Computed values

Compound & Symmetry & Functional & Remark & Result \\
\hline
Th$_{2}$FeB$_{10}$ & Pbam & r²SCAN & - & C44 138 GPa; C55 138 GPa; C66 220 GPa \\
NiRhSn$_{4}$ & P4/mmm & r²SCAN & metallic, and in good metals electrons carry most of the heat & electronic thermal conductivity κ$_{e}$ at room temperature estimated using the Wiedemann-Franz law 52 W/m·K; Pugh's ductility index (B/G) 2.62; longitudinal speed of sound 4.27 km/s; shear-wave speed c$_{s}$ 2.15 km/s; Debye-averaged speed of sound 2.41 km/s; Debye temperature 262 K; theoretical minimum κ$_{L}$ 0.63 W/m·K \\
LiMgInMo$_{3}$O$_{12}$ & P$\bar{1}$ & r²SCAN & - & shear modulus 29.5 GPa; E 76.9 GPa; Poisson's ratio σ 0.30; crystal density 3.90 g/cm3; modulus of hydrostatic compression 64.4 GPa; elastic anisotropy index Aᵁ 0.60 \\
InB$_{5}$O$_{8}$(OH)$_{2}$ & C2 & r²SCAN & - & In 5s PDOS per atom integrated over occupied states 0.5; In 5s-band center vs. VBM (occupied states) -5.51 eV; In 5p PDOS per atom integrated over occupied states 0.7; In 5p-band center vs. VBM (occupied states) -3.72 eV; H 1s PDOS per atom integrated over occupied states 0.4; H 1s-band center vs. VBM (occupied states) -7.03 eV \\